{"compound": "monoclinic ordered Ta0.5Nb0.5N", "space_group": "Pm", "system": "-2% uniaxial deformation along [100]", "method": "PET-OMat-S (machine-learned potential)", "energy relative to the unstrained cell [meV/atom]": 5.534, "uniaxial stress, positive in tension [GPa]": -7.588}
{"compound": "hexagonal TaMo2N3", "space_group": "P-6m2", "system": "+2% uniaxial deformation along [0001]", "method": "PET-OMat-S (machine-learned potential)", "energy relative to the unstrained cell [meV/atom]": 8.251, "uniaxial stress, positive in tension [GPa]": 12.61}
{"compound": "AlInGa4As6", "space_group": "Cm", "system": "+3.6% biaxial strain in the (001) plane, other dimensions held", "method": "MACE-MPA-0 (machine-learned potential)", "energy relative to the unstrained cell [meV/atom]": 26.63, "mean in-plane stress, positive in tension [GPa]": 4.392}
{"compound": "tetragonal Cu2TlSe2", "space_group": "I4/mmm", "system": "+1.5% uniaxial deformation along [100]", "method": "PET-OMat-S (machine-learned potential)", "energy relative to the unstrained cell [meV/atom]": 0.753, "uniaxial stress, positive in tension [GPa]": 0.749}
{"compound": "trigonal MnFe2Ni9", "space_group": "P-3m1", "system": "+3% biaxial strain parallel to (0001), zero out-of-plane strain", "method": "SevenNet-l3i5 (machine-learned potential)", "energy relative to the unstrained cell [meV/atom]": 26.43, "mean in-plane stress, positive in tension [GPa]": 11.97}
{"compound": "wurtzite SiGe", "space_group": "P63mc", "system": "-3.6% uniaxial strain along [0001], other dimensions held", "method": "Tersoff (force field)", "energy relative to the unstrained cell [meV/atom]": 16.10, "uniaxial stress, positive in tension [GPa]": -6.879}
{"compound": "trigonal ordered Ta0.5Nb0.5Al5", "space_group": "P312", "system": "(0001)-plane biaxial strain: +2.25%", "method": "PBE", "energy relative to the unstrained cell [meV/atom]": 7.033, "mean in-plane stress, positive in tension [GPa]": 3.202}
{"compound": "monoclinic ordered Ba0.25Ca0.75O", "space_group": "C2/m", "system": "-2.25% biaxial strain parallel to (010), zero out-of-plane strain", "method": "PBE+D3(BJ)", "energy relative to the unstrained cell [meV/atom]": 11.42, "mean in-plane stress, positive in tension [GPa]": -5.390}